Computed values

Within diffusion Monte Carlo on cohesion (with LDA's fixed nodes), monoclinic ZrO2 (space group P21/c) is found to have a DMC atomization energy per atom of 7.73 eV per atom. In experiments on it, the cohesive energy is 7.59 eV per atom (atomization enthalpy at 298 K, from measured heats, thermochemical cycle). Within diffusion Monte Carlo on cohesion (with LDA's fixed nodes), rock-salt silver chloride (space group No. 225) is found to have a DMC atomization energy per atom of 2.62 eV per atom. As measured, it has a cohesive energy of 545 kJ/mol (heats of formation). NaBaI<sub>3</sub> (space group No. 63) was studied in diffusion Monte Carlo on cohesion (with LDA's fixed nodes), where its DMC atomization energy per atom equals 3.33 eV per atom. sinoite (disilicon dinitride oxide) was studied in diffusion Monte Carlo on cohesion (with LDA's fixed nodes), where its DMC atomization energy per atom equals 6.23 eV per atom. calcium cyanamide (space group No. 166) was studied in diffusion Monte Carlo on cohesion (with LDA's fixed nodes), where its DMC atomization energy per atom equals 5.73 eV per atom. Within diffusion Monte Carlo on cohesion (with LDA's fixed nodes), orthorhombic hydrogen chloride is found to have a DMC atomization energy per atom of 2.43 eV per atom. Within diffusion Monte Carlo on cohesion (with LDA's fixed nodes), KAgF<sub>6</sub> (space group No. 148) is found to have a DMC atomization energy per atom of 2.22 eV per atom. CaMg<sub>2</sub>Sb<sub>2</sub> (space group No. 164) was studied in diffusion Monte Carlo on cohesion (with LDA's fixed nodes), where its DMC atomization energy per atom equals 2.88 eV per atom.